DFT results

Zr₆Cu₄N₆Se₅ [#166] | DFT-r2SCAN | bulk modulus B_0: 139 GPa
CuTbS₂ [#14] | r2SCAN+rVV10 | bulk modulus B_0: 92 GPa
HfAgCsSe₃ [#11] | r2SCAN+rVV10 | bulk modulus B_0: 33 GPa
Mo₁₅HoC₈ [#1] | DFT-r2SCAN | bulk modulus B_0: 283 GPa
Bi₃Zr₂Lu₃ [#193] | r2SCAN+rVV10 | bulk modulus B_0: 86 GPa
RbBa2Pt8 [R3m] | DFT-r2SCAN | bulk modulus B_0: 118 GPa
ZnSe [#58] | r2SCAN+rVV10 | bulk modulus B_0: 66 GPa; vs expt.: ZnSe (zincblende, F-43m): bulk modulus 62.4 GPa
GaFe₁₁Y [#129] | DFT-r2SCAN | bulk modulus B_0: 120 GPa
Sn₂RbCsI₄Br₂ [#4] | r2SCAN+rVV10 | bulk modulus B_0: 16 GPa
OsW₅Si₂ [#99] | DFT (LDA) | bulk modulus B_0: 304 GPa
SnZr₈ [#139] | DFT-r2SCAN | bulk modulus B_0: 98 GPa
Ta2Fe3AlSb [R3m] | DFT-r2SCAN | bulk modulus B_0: 205 GPa